First-principles data

the reaction Rh(cyclo[C(CH2)CHCHCHCH])* → Rh* + cyclo[C(CH2)CHCHCHCH]* on Rh(111) by harmonic transition-state theory on RPBE//rev-vdW-DF2 (remark: an adsorbate's ring lies on the surface, and has nearly left its metal; the saddle has no imaginary mode on a rigid slab) -> 200 °C forward rate constant, log10(k/s⁻¹) 8.0, 300 °C forward rate constant, log10(k/s⁻¹) 8.9, 400 °C forward rate constant, log10(k/s⁻¹) 9.5
reaction Ir(MeCp)(cod)* → Ir(cod)* + (MeCp)* on Ir(111) precovered with 5.0 O per nm², 1.61 nm² cell, cod: 1,5-cyclooctadiene by harmonic transition-state theory on r²SCAN+rVV10//rev-vdW-DF2 (remark: the same calculation in rev-vdW-DF2 missed its lab check on clean surfaces' barriers; the barrier may be too high, as the path starts above the reactants' lowest state; the saddle is mainly another motion than the bond's breaking; may be too fast, as any rise to the separated fragments isn't counted) -> 200 °C forward rate constant, log10(k/s⁻¹) 3.9, 300 °C forward rate constant, log10(k/s⁻¹) 5.6, 400 °C forward rate constant, log10(k/s⁻¹) 6.8
the reaction Mo((CH3)3CN)2(N(CH3)2)2* → Mo((CH3)3CN)(N(CH3)2)2* + (CH3)3CN* on Mo(321) precovered with 3.0 N(CH3)2 per nm², 1.67 nm² cell by harmonic transition-state theory on RPBE//rev-vdW-DF2 (remark: the program warned about an electronic state; an adsorbed state may be short-lived; the saddle has no imaginary mode on a rigid slab; may be too fast, as any rise to the separated fragments isn't counted; the reactant is unbound in this method, so this means little) -> 200 °C forward rate constant, log10(k/s⁻¹) -73.4, 300 °C forward rate constant, log10(k/s⁻¹) -59.8, 400 °C forward rate constant, log10(k/s⁻¹) -50.2
C2H5 loss from Zn(C2H5)2* to give Zn(C2H5)* and C2H5* on Ru(0001) with a pre-existing adlayer of 4.9 C2H5 per nm², slab cell with a surface area of 1.02 nm² by harmonic transition-state theory on r²SCAN+rVV10//rev-vdW-DF2 (remark: the same calculation in rev-vdW-DF2 missed its lab check on clean surfaces' barriers; an adsorbed state may be short-lived; the layer has a lower arrangement that the search missed; the search may have missed a lower arrangement of the layer; no saddle, as the path falls straight to the products; may be too fast, as any rise to the separated fragments isn't counted) -> 200 °C forward rate constant, log10(k/s⁻¹) 11.3, 300 °C forward rate constant, log10(k/s⁻¹) 11.5, 400 °C forward rate constant, log10(k/s⁻¹) 11.6